Calculations on cubic lithium fluoride (LiF) [Fm3̄m] with a symmetry test for piezoelectricity yield a maximum thickness-extensional electromechanical coupling k_t² of 0.0 %, a piezoelectric charge coefficient d33 along the direction of its maximum of 0.0 pC/N, an absolute value of the piezoelectric charge constant d33 along the c axis of 0.0 pC/N, an e33,max of 0.00 C m⁻², a maximum effective transverse piezoelectric coefficient e31,f of 0.00 C m⁻² and a highest longitudinal piezoelectric g constant of 0.0 mV m/N.